Simulation summary

Calculations on cubic BN (F-43m) doped with C on 6.25% of the N sites (5.3×10²¹ cm⁻³) (non-SOC calculation, ordered array of neutral impurities, host at its undoped r2SCAN lattice constants) with r²SCAN (remark: not checked against measurements) yield a mean energy of the C p level in the valence band above the valence band edge of -1.35 eV, a bottom of the C p level in the valence band (above the valence band edge) of -1.55 eV, an upper bound of the C p resonance in the valence band relative to the VBM of -1.17 eV, a C p level filling (valence band) of 100 % and a share on C of the C p level in the valence band of 29 %.